Calculated properties

Compound; Space group; Functional; Result
HfVGa; P4/nmm; DFT (PBEsol); product of resistivity and electron mean free path along the c direction 18.66 10⁻¹⁶ Ω m²
L12 Pd₃Pt; -; hybrid DFT (HSE06); cell volume per atom 14.9 Å3/atom
Ag₂CaS₃SeSi; No. 1; DFT (r2SCAN); formation energy from the elements -0.93 eV atom⁻¹
PdTaTi₂; No. 123; EAM (force field); "G_H 39.41 GPa; Hill-averaged Young's modulus 108.5 GPa; elastic modulus C11 163.2 GPa; elastic modulus C12 137.1 GPa; elastic modulus C13 139.3 GPa; elastic modulus C33 161.5 GPa"